H_i near the a-La2O3/a-SiO2 interface, 4.0 Å from interface 1 in a-La2O3, coordinated by 1 La and 1 O in the +1 charge state and by 3 La in the -1 charge state
functional: HISS
remark: one site in one model; shallow levels aren't counted; includes a wider rearrangement of the stack
thermodynamically stable charge state with EF at the valence band maximum of amorphous La2O3: 1 e
stable defect charge for the Fermi level at the bottom of the conduction band of amorphous La2O3: -1 e